Computed values

hybrid DFT (HSE06) gives Au(SeO3)Cl (space group P-1) a calculated smallest direct band-gap energy Eg,dir of 2.88 eV, a calculated energy gap including spin-orbit interaction of 2.82 eV and a calculated smallest same-k valence-to-conduction gap with SOC of 2.91 eV.
hybrid DFT (HSE06) gives Mg₂MnS₆Sc₂ (space group No. 12) a calculated smallest direct band-gap energy Eg,dir of 2.42 eV.
hybrid DFT (HSE06) gives Li₂O₆UZr (space group No. 146) a calculated smallest direct band-gap energy Eg,dir of 3.93 eV, a calculated energy gap including spin-orbit interaction of 3.63 eV and a calculated smallest same-k valence-to-conduction gap with SOC of 3.66 eV.
r²SCAN+rVV10 gives CsMgPuSe₃ (space group No. 63) a calculated smallest direct band-gap energy Eg,dir of 1.08 eV and a calculated energy gap including spin-orbit interaction of 0.78 eV.
hybrid DFT (HSE06) predicts that BaCdPSbYb (space group No. 36) has a calculated smallest direct band-gap energy Eg,dir of 0.88 eV, a calculated energy gap including spin-orbit interaction of 0.47 eV and a calculated smallest same-k valence-to-conduction gap with SOC of 0.71 eV.
hybrid DFT (HSE06) predicts that NiO₆PtY₂ (space group No. 14) has a calculated smallest direct band-gap energy Eg,dir of 3.65 eV and a calculated energy gap including spin-orbit interaction of 3.47 eV.
hybrid DFT (HSE06) gives Cd₂F₈PbZn (space group No. 10) a calculated smallest direct band-gap energy Eg,dir of 5.26 eV, a calculated energy gap including spin-orbit interaction of 4.74 eV and a calculated smallest same-k valence-to-conduction gap with SOC of 5.09 eV.
hybrid DFT (HSE06) predicts that C₆H₈CdN₁₀O₂ (space group No. 43) has a calculated smallest direct band-gap energy Eg,dir of 5.71 eV and a calculated energy gap including spin-orbit interaction of 5.67 eV.
hybrid DFT (HSE06) predicts that Ge₄LiNaO₉ (space group No. 29) has a calculated smallest direct band-gap energy Eg,dir of 4.80 eV and a calculated energy gap including spin-orbit interaction of 4.80 eV.
hybrid DFT (HSE06) gives AsO₅Sb (space group No. 15) a calculated smallest direct band-gap energy Eg,dir of 4.00 eV, a calculated energy gap including spin-orbit interaction of 4.00 eV and a calculated smallest same-k valence-to-conduction gap with SOC of 4.00 eV.
DFT (r2SCAN) predicts that LaAcO2Te (space group I4mm) has a calculated smallest direct band-gap energy Eg,dir of 2.71 eV and a calculated energy gap including spin-orbit interaction of 2.32 eV.
hybrid DFT (HSE06) gives BaCa₂Se₃ (space group No. 164) a calculated smallest direct band-gap energy Eg,dir of 3.39 eV, a calculated energy gap including spin-orbit interaction of 2.55 eV and a calculated smallest same-k valence-to-conduction gap with SOC of 3.27 eV.
r²SCAN+rVV10 predicts that CsCeS2Cl (space group P21/m) has a calculated smallest direct band-gap energy Eg,dir of 1.38 eV.
hybrid DFT (HSE06) predicts that IrMgO₆Yb₂ (space group No. 148) has a calculated smallest direct band-gap energy Eg,dir of 1.21 eV.
DFT (r2SCAN) predicts that K3MnH6 (space group Fm-3m) has a calculated smallest direct band-gap energy Eg,dir of 0.73 eV.
hybrid DFT (HSE06) predicts that (NH3OH)Cl (space group P21/c) has a calculated smallest direct band-gap energy Eg,dir of 7.27 eV and a calculated energy gap including spin-orbit interaction of 7.13 eV.